First-principles data

Q: What does r²SCAN give for Al10 V1 [No. 227]?
A: The nearest-neighbour bond length d(V–Al) is 2.54 Å and the Al–Al nearest-neighbor distance is 2.65 Å.

Task: estimate the r²SCAN result for Cu3 Fr1 O2 [No. 164].
Answer: nearest-neighbour bond length d(Cu–O) 1.83 Å and nearest-neighbour bond length d(Fr–O) 3.45 Å

Task: estimate the r²SCAN result for triiron aluminide (Fe₃Al) [No. 71].
Answer: Fe–Fe nearest-neighbor distance 2.44 Å and nearest-neighbour bond length d(Fe–Al) 2.53 Å

Q: What does r²SCAN give for Mg3VH7 [P63/mmc]?
A: The nearest-neighbour bond length d(V–H) is 1.76 Å and the nearest-neighbour bond length d(Mg–H) is 1.91 Å.

Q: What does r2SCAN+rVV10 give for barium hexafluoroarsenate (Ba(AsF₆)₂) [No. 2]?
A: The nearest-neighbour bond length d(As–F) is 1.69 Å and the nearest-neighbour bond length d(Ba–F) is 2.78 Å.

Task: estimate the r²SCAN result for Ga1 Rh4 Ti5 [No. 123].
Answer: nearest-neighbour bond length d(Ti–Rh) 2.66 Å and nearest-neighbour bond length d(Ti–Ga) 2.72 Å

Task: estimate the r2SCAN+rVV10 result for Ag3 Ce2 K1 S6 [No. 12].
Answer: nearest-neighbour bond length d(Ag–S) 2.45 Å, nearest-neighbour bond length d(Ce–S) 2.61 Å and nearest-neighbour bond length d(K–S) 3.09 Å

Task: estimate the r²SCAN result for Ag2 Ca1 F6 Pd1 [No. 12].
Answer: nearest-neighbour bond length d(Pd–F) 1.96 Å, nearest-neighbour bond length d(Ca–F) 2.21 Å and nearest-neighbour bond length d(Ag–F) 2.25 Å

Task: estimate the r2SCAN+rVV10 result for Br12 Ca3 Cs4 Sr1 [No. 229].
Answer: nearest-neighbour bond length d(Ca–Br) 2.79 Å, nearest-neighbour bond length d(Sr–Br) 2.93 Å and nearest-neighbour bond length d(Cs–Br) 4.04 Å

Task: estimate the r²SCAN result for Al4 Eu2 Ge2 Rh1 [No. 139].
Answer: nearest-neighbour bond length d(Rh–Al) 2.51 Å, nearest-neighbour bond length d(Al–Ge) 2.75 Å and nearest-neighbour bond length d(Eu–Ge) 3.07 Å

Task: estimate the r²SCAN result for Au2 Ba2 Sn1 [No. 71].
Answer: Au–Au nearest-neighbor distance 2.88 Å, nearest-neighbour bond length d(Au–Sn) 3.04 Å and nearest-neighbour bond length d(Ba–Au) 3.38 Å

Q: What does r²SCAN give for ordered Ge₀.₅Si₀.₅ [No. 51]?
A: The Si–Si nearest-neighbor distance is 2.37 Å and the nearest-neighbour bond length d(Ge–Si) is 2.40 Å.

Q: What does r2SCAN+rVV10 give for Rb2BaPb2S4 [C2/m]?
A: The nearest-neighbour bond length d(Pb–S) is 2.61 Å, the nearest-neighbour bond length d(Ba–S) is 3.11 Å and the nearest-neighbour bond length d(Rb–S) is 3.36 Å.

Q: What does r2SCAN+rVV10 give for Bi2Te [P-3m1]?
A: The Bi–Bi nearest-neighbor distance is 3.05 Å and the nearest-neighbour bond length d(Bi–Te) is 3.08 Å.

Q: What does r²SCAN give for Al1 Au4 Ca2 Ga3 [No. 115]?
A: The nearest-neighbour bond length d(Au–Ga) is 2.52 Å, the nearest-neighbour bond length d(Au–Al) is 2.59 Å and the nearest-neighbour bond length d(Ca–Ga) is 3.31 Å.

Task: estimate the r2SCAN+U result for F8 Mn1 Na6 [No. 225].
Answer: nearest-neighbour bond length d(Mn–F) 2.11 Å and nearest-neighbour bond length d(Na–F) 2.31 Å

Task: estimate the r²SCAN result for Hf1 P1 Ru1 [No. 62].
Answer: nearest-neighbour bond length d(Ru–P) 2.39 Å and nearest-neighbour bond length d(Hf–P) 2.73 Å

Task: estimate the r2SCAN+U result for Li4 O6 Sc1 U1 [No. 5].
Answer: nearest-neighbour bond length d(Li–O) 2.09 Å, nearest-neighbour bond length d(Sc–O) 2.10 Å and nearest-neighbour bond length d(U–O) 2.11 Å

Q: What does r²SCAN give for Ba3 In2 Si4 [No. 12]?
A: The Si–Si nearest-neighbor distance is 2.54 Å, the nearest-neighbour bond length d(In–Si) is 2.66 Å and the nearest-neighbour bond length d(Ba–Si) is 3.20 Å.

Q: What does r²SCAN give for Dy11 In6 Si4 [No. 139]?
A: The nearest-neighbour bond length d(Dy–Si) is 2.80 Å, the In–In nearest-neighbor distance is 2.93 Å and the nearest-neighbour bond length d(Dy–In) is 3.07 Å.

Task: estimate the r²SCAN result for Ca1 Pd1 Sn6 [No. 38].
Answer: nearest-neighbour bond length d(Pd–Sn) 2.81 Å, Sn–Sn nearest-neighbor distance 3.04 Å and nearest-neighbour bond length d(Ca–Sn) 3.34 Å

Task: estimate the r2SCAN+rVV10 result for At1 Br1 Ra1 [No. 62].
Answer: nearest-neighbour bond length d(Ra–Br) 3.36 Å and nearest-neighbour bond length d(Ra–At) 3.77 Å

Q: What does r²SCAN give for Ce1 La1 Mn2 O2 Sb2 [No. 99]?
A: The nearest-neighbour bond length d(Ce–O) is 2.39 Å, the nearest-neighbour bond length d(La–O) is 2.41 Å and the nearest-neighbour bond length d(Mn–Sb) is 2.72 Å.

Q: What does r²SCAN give for Ga2 Ir1 Sc8 [No. 12]?
A: The nearest-neighbour bond length d(Sc–Ir) is 2.68 Å and the nearest-neighbour bond length d(Sc–Ga) is 2.79 Å.

Q: What does r²SCAN give for Cu2 Nb1 Pd8 [No. 12]?
A: The nearest-neighbour bond length d(Pd–Cu) is 2.65 Å and the nearest-neighbour bond length d(Nb–Pd) is 2.68 Å.

Task: estimate the r²SCAN result for Sc3Pd4Ga2 [C2/m].
Answer: nearest-neighbour bond length d(Pd–Ga) 2.57 Å and nearest-neighbour bond length d(Sc–Pd) 2.58 Å

Q: What does r²SCAN give for CaMg14Cu [Amm2]?
A: The nearest-neighbour bond length d(Mg–Cu) is 2.84 Å, the Mg–Mg nearest-neighbor distance is 2.99 Å and the nearest-neighbour bond length d(Ca–Cu) is 3.15 Å.

Task: estimate the r²SCAN result for Mn5 P3 Sr1 [No. 63].
Answer: nearest-neighbour bond length d(Mn–P) 2.32 Å and nearest-neighbour bond length d(Sr–P) 3.12 Å

Task: estimate the r²SCAN result for B1 Fe1 Nb1 [No. 189].
Answer: nearest-neighbour bond length d(Fe–B) 2.16 Å and nearest-neighbour bond length d(Nb–B) 2.42 Å

Task: estimate the r²SCAN result for Ag1 F11 Pd1 Sn2 [No. 12].
Answer: nearest-neighbour bond length d(Sn–F) 1.92 Å, nearest-neighbour bond length d(Pd–F) 2.17 Å and nearest-neighbour bond length d(Ag–F) 2.32 Å

Q: What does r²SCAN give for Cu3 F12 K2 Tl1 [No. 12]?
A: The nearest-neighbour bond length d(Cu–F) is 1.86 Å, the nearest-neighbour bond length d(Tl–F) is 2.04 Å and the nearest-neighbour bond length d(K–F) is 2.57 Å.

Q: What does r2SCAN+rVV10 give for Na2 Sn1 Te4 U1 [No. 10]?
A: The nearest-neighbour bond length d(U–Te) is 3.03 Å, the nearest-neighbour bond length d(Sn–Te) is 3.14 Å and the nearest-neighbour bond length d(Na–Te) is 3.20 Å.